At the rev-vdW-DF2 level, *CH3CHCH2 → *CH2CHCH2 + *H over Co(0001) (remark: this method missed its lab check) shows an activation barrier from the adsorbed reactant of 0.53 eV and an energy of the transition state relative to the gas-phase reactant of -0.62 eV.
At the scalar-relativistic LDA level, a pair of neutral H and Ne atoms in vacuum (lowest electronic state found, relative to the separate atoms) (remark: not checked against measurements) shows an interaction energy (2 Å apart) of 0.049 eV, an interaction energy (2.2 Å apart) of 0.002 eV and an interaction energy (2.4 Å apart) of -0.016 eV.
According to PBEsol ΔSCF on r2SCAN+rVV10 geometries, an N atom (bonded to O and N, and to Rh of the surface) of intact adsorbed N2O on uncovered (111) face of rhodium (coverage 1.01 per nm²) (remark: at best metastable, as a reacted form is lower) has a core-level N 1s binding energy (from the Fermi level, calibrated to one measured line) of 401.05 eV.
According to PBE0-D3(BJ)/SMD//B3LYP-D4, the aqueous-phase oxidation of GeH(GeH3)2-SiH3 (a model cluster for SiGe) with H2O2 at the Ge-Si bond (3 further explicit waters, etchant at 1 mol/L, multistep oxidation) (remark: this method missed its lab check) has a Gibbs energy of the reactant complex relative to the separated reactants (25 °C) of 27.2 kJ/mol, a Gibbs energy of the first transition state relative to the separated reactants (Si-O forms and 2 H transfers, 25 °C) of 98.1 kJ/mol, a Gibbs energy of the intermediate relative to the separated reactants (with the bond whole, 25 °C) of 93.1 kJ/mol, a Gibbs energy of the second transition state relative to the separated reactants (Ge-O forms, Ge-Si breaks, O-O breaks and 2 H transfers, 25 °C) of 114.6 kJ/mol and a Gibbs energy of the product complex relative to the separated reactants (25 °C) of -374.4 kJ/mol.
According to harmonic transition-state theory on r2SCAN+rVV10//rev-vdW-DF2, the fragmentation of adsorbed CH3C(C)C(CH2)CH2 into CH2CCH2 and CH3CC adspecies on Al-terminated RuAl(100) (remark: the same calculation in rev-vdW-DF2 missed its lab check on barriers) has a log10 of the forward rate constant in s⁻¹ (200 °C) of -7.4, a log10 of the forward rate constant in s⁻¹ (300 °C) of -3.8, a log10 of the forward rate constant in s⁻¹ (400 °C) of -1.2 and a log10 of the backward rate constant in s⁻¹ (300 °C, per site at unit coverages) of 1.9.
According to r2SCAN+rVV10, the ligand transfer F* + SiCl4 → Cl* + SiFCl3, which hands Cl to a top Zr atom (originally bonded to 5 F and 3 O) on F-terminated m-ZrO2(-111) (18.0 F nm⁻²) (1.33 nm² cell) (remark: the starting site has a lower form; the surface is metastable, as it has a lower form) has a zero-point correction to the activation barrier (from the adsorbed state) of 0.00 eV, a zero-point correction to the transition-state energy (relative to the separated reactants) of 0.01 eV, a zero-point correction to the adsorption energy before reaction of 0.01 eV and a zero-point correction to the reaction energy (from the separated reactants to the separated products) of 0.01 eV.
At the PBE0-D3(BJ)//ωB97X-D3(BJ) level, the gas-phase dissociative ionization e⁻ + HfCl3(NEt2) → HfCl2(NEt2)⁺ (rearranged) + Cl + 2 e⁻ (remark: not checked against measurements) shows a thermochemical threshold energy at 0 K of 11.55 eV.
According to PBEsol ΔSCF on r2SCAN+rVV10 geometries, an N atom (bonded to 2 C and Ta, and to Si of the surface) of intact adsorbed Ta(NMe2)5 on uncovered (111) face of CoSi2 with a terminal silicon–cobalt–silicon trilayer (coverage 0.91 per nm²) (remark: not checked against measurements; at best metastable, as a reacted form is lower) has a core-level N 1s binding-energy shift (relative to N bonded to 2 C and Ta in gaseous Ta(NMe2)5, 1.45, 1.45 and 2.04 Å from its heavy neighbours, after adding the adsorbate-free surface's work function) of 1.33 eV.
At the PBE0-D3(BJ)//ωB97X-D3(BJ) level, the reaction MoOCl(NH2)(g) + e⁻ → MoCl(NH2)⁺(g) + O⁻(g) + e⁻ (remark: not checked against measurements; a ground state's spin is unsure) shows a thermochemical threshold energy at 0 K of 12.59 eV.
According to rev-vdW-DF2//PBE0-D3(BJ), the gas-phase reaction Cu2Cl2 → 2 CuCl (remark: not checked against measurements) has a dissociation enthalpy at 298 K of 191.8 kJ/mol.
According to PBEsol ΔSCF on r2SCAN geometries, substitutional Y on the Sn site in rutile SnO2 (charge -1, atom: O with 2 Sn at 2.00 to 2.02 Å and 1 Y at 2.21 Å, 2.2 Å from the defect) (remark: such values missed their lab check) has a core-level O 1s binding-energy shift (relative to the perfect crystal) of -0.86 eV.
According to PBEsol, an Al vacancy defect in Al8Mo3 [No. 12] (cell with β = 101°) (remark: the same calculation in r2SCAN missed its lab check on diffusion in compounds) has a migration barrier (along a) of 1.03 eV, an activation energy of diffusion, formation plus migration (along a, stoichiometric crystal at 300 °C) of 3.14 eV, a migration barrier (along b) of 0.64 eV, an activation energy of diffusion, formation plus migration (along b, stoichiometric crystal at 300 °C) of 2.75 eV and a migration barrier counted from the lowest metastable state on its path (along b) of 0.55 eV.
According to r2SCAN + T-matrix and Boltzmann transport, a vacant In lattice site in c-In2O3 (S6-symmetric In site, charge -3, no free-carrier scattering, 1e20 defects/cm³) (remark: this method missed its lab check on dopants that give free carriers; the defect's scattering is probably a little low; a lower structure may have been missed; this charge state may not be the stable one) has a lattice thermal conductivity at 200 K of 13.2 W/(m K), a lattice thermal conductivity at 400 K of 7.30 W/(m K) and a lattice thermal conductivity at 600 K of 5.28 W/(m K).
According to PBEsol, a perovskite (CaTiO3)_8 cell with N occupying 2 of the O positions and 1 more left vacant (lowest arrangement found, stress-free, space group P1, pseudocubic axes a ≤ b ≤ c, single domain at 0 K and fixed strain) (remark: the same calculation in r2SCAN+rVV10 missed its lab check; the cell is polar, so this may be a frozen ferroelectric's response; r2SCAN+rVV10 overestimates undoped CaTiO3's permittivity) has a mean static permittivity of 139, a static permittivity along a of 105, a static permittivity along b of 133 and a static permittivity along c of 179.
According to ωB97X-D3(BJ), a reaction intermediate of HfF4 + AlCl3 → HfClF3 + AlCl2F (ligand exchange, gas phase) (singlet, with both the old and the new bonds) has a Al-F distance (bond that the reaction forms) of 1.76 Å and a Al-F Mayer bond order (bond that the reaction forms) of 0.69.
According to r2SCAN + T-matrix and Boltzmann transport, Ta on B's site in zinc-blende BP [F-43m] (charge +2, Ta relaxed off the site, no free-carrier scattering, 1e20 defects/cm³) (remark: this method missed its lab check on dopants that give free carriers) has a reduction of the lattice thermal conductivity at 300 K of 79 % and an added thermal resistivity at 300 K of 8.2 m K/kW.
At the r2SCAN level, a Si vacancy near the interface of pseudomorphic Si0.5Ge0.5 on Si(001) (2.0 Å into the Si from interface 1, at a site bonded to 4 Si, Fermi level at the VBM of Si0.5Ge0.5, against Si) (remark: one site in one model; not checked against measurements) shows a formation energy (charge -2) of 4.02 eV.
According to r2SCAN-D4//ωB97X-D3(BJ), the gas-phase dissociative electron attachment e⁻ + CrO2Me2 → Cr(O)Me2⁻ + O (remark: not checked against measurements; the double hybrid and the other functionals disagree) has a thermochemical threshold energy at 0 K of 4.31 eV.
At the LAK on r2SCAN geometries level, a Zn atom (bonded to 4 O; to 5 O without the defect; 3.19 Å from the defect) at an O vacancy holding two H (charge 0; as one H on metal and a hydroxyl; the missing O was bonded to 3 In; nearest metals In at 2.0 Å, In at 2.1 Å, In at 2.3 Å, Zn at 3.0 Å and Zn at 3.2 Å) in amorphous InGaZnO4 (remark: such values missed their lab check; a learned potential made the glass; it may ionize in a larger cell; includes a lasting rearrangement of the glass) shows a quadrupole coupling C_Q of ⁶⁷Zn of 29.3 MHz.
At the r2SCAN level, glide on (111) with slip vector 1/2[1-10] in GaP [No. 216] (in the shuffle set, with 10×10²⁰ free holes per cm³) (remark: not checked against measurements) shows a unstable stacking fault energy (also relaxed sideways) of 1424 mJ/m² and a fraction of the slip at the energy's maximum (also relaxed sideways) of 0.5.
According to ωB97M-V//ωB97X-D3(BJ), gaseous SiCl(NH2)2 (name: diamidochlorosilicon) (remark: not checked against measurements) has a vertical ionization energy of 7.67 eV, an adiabatic ionization energy of 6.05 eV, a vertical electron affinity of 0.71 eV, an adiabatic electron affinity of 1.67 eV and an anion vertical detachment energy of 2.85 eV.
According to r2SCAN, Cl on O's site in amorphous In-Ga oxide (In:Ga = 1:2) (at an O site originally bonded to Ga at 1.88 Å, Ga at 1.94 Å, Ga at 2.03 Å, Ga at 2.07 Å) (remark: a learned potential made the glass; not checked against measurements; one site in one model; includes a lasting rearrangement of the glass) has a reaction energy of filling the O vacancy (negative if favourable) (from ½Cl2, charge 0 when empty and +1 when filled, Fermi level at the conduction band minimum) of -0.76 eV and a reaction energy of filling the O vacancy (negative if favourable) (from ½Cl2, charge +2 when empty and +1 when filled, Fermi level at the conduction band minimum) of -0.81 eV.
At the r2SCAN+rVV10 level, MoO2Cl2 adsorbed on a full inhibitor layer of pivalic acid (bound by tBuCOOH + NH2* → C5H9O2* + NH3; 3.4 per nm²), less one molecule per cell, on amorphous Si3N4 with 4.3×10¹⁴ cm⁻² NH2 and 4.3×10¹⁴ cm⁻² NH (1.16 nm² cell) (remark: one patch of a glass that a learned potential made; the slab has a lower form) shows a shortest distance from the molecule's O to the surface's H of 2.00 Å, a shortest distance from the molecule's Mo to the surface's N of 2.34 Å, a height of the precursor's Mo above the undisturbed layer's top heavy atom of -2.3 Å and a net Bader charge of the adsorbed molecule of -0.19 e.
According to ωB97X-D3(BJ), the transition state of the gas-phase reaction RuO4 + Si(OH)2(OSiH3)2 → RuO3(OSi(OH)(OSiH3)2)(OH) (singlet path; second reactant: a molecular model of a geminal silanol; surface modeled: silica) has a magnitude of the imaginary frequency of 935 cm-1 and a total Hirshfeld charge on the first reactant's atoms of 0.17 e.
At the ωB97M(2) with measured sublimation enthalpies level, the reaction 2 WOF4(g) + 3 SiCl4(g) + 6 H2(g) → W(s) + WO2F2(g) + 3 SiF2(g) + 12 HCl(g) (remark: the same calculation in ωB97M-V missed its lab check) shows a reaction enthalpy at 298 K of 9.08 eV.
According to ωB97M-V//ωB97X-D3(BJ), the gas-phase dissociation Hthd⁻ → (CH3)3CC(OH)CHCO + tBu⁻ (parent molecule: 2,2,6,6-tetramethyl-3,5-heptanedione (enol)) (remark: not checked against measurements; more diffuse functions might bind the anion more; the ion is at best metastable; a dipole-bound anion wouldn't show in this basis) has a dissociation energy at 0 K of 3.72 eV.
According to HSE06+rVV10 on r2SCAN+rVV10 geometries, Ag/h-BN (one Ag atom, pristine unsupported monolayer) (where it lands, in a periodic sheet of 72 atoms) has a highest filled level relative to the vacuum (on the atom's side) of -4.53 eV and a lowest empty level relative to the vacuum (on the atom's side) of -2.96 eV.
At the r2SCAN on r2SCAN+rVV10 geometries level, one H2O molecule in a-SiO2 (normal density, bond-switching model) (at one cell's lowest site, centred 2.11 Å from the nearest atom of the undisturbed glass, closest contact H to O 1.83 Å) (remark: not checked against measurements; the glass is a bond-switching model) shows a solution energy (from the free gas, negative if bound) of -0.42 eV.
According to HSE06 on r2SCAN geometries, an In atom (bonded to 5 O; to 6 O without the defect; 2.17 Å from the defect) at an O vacancy (charge +2; the missing O was bonded to 3 In; nearest metals In at 2.2 Å, In at 2.2 Å, In at 2.8 Å, In at 3.3 Å and In at 3.6 Å) in a-InZnO (In:Zn = 2:1) (remark: such values missed their lab check, which had only other elements; a learned potential made the glass; includes a lasting rearrangement of the glass) has a quadrupole coupling C_Q of ¹¹⁵In of 189 MHz.
At the r2SCAN-D4//ωB97X-D3(BJ) level, the gas-phase ion-pair formation e⁻ + MoCp2(OH) → MoCp(OH)⁺ + Cp⁻ + e⁻ (remark: not checked against measurements) shows a thermochemical threshold energy at 0 K of 7.46 eV.
At the r2SCAN on r2SCAN+rVV10 geometries level, a polar o-phase (Pca21) HfO2 (111) film with 5 layers of metal ions and vacuum on both sides (polar axis c, with 1 HF taken up on each face per 45 Å² cell) (remark: not checked against measurements) shows an energy of the crystal that it was cut from relative to the bulk monoclinic (P21/c) phase of 61.7 meV per cation.
According to rev-vdW-DF2//r2SCAN+rVV10, the etch step *ReF2 + *F → ReF3(g) (the Re is an adatom, and takes F from the terrace) on Re(0001) with 3.8×10¹⁴ F/cm² on its terrace (1.05 nm² cell) (remark: not checked against measurements; the open-shell product is less sure) has a reaction energy (to the separated products) of 4.84 eV.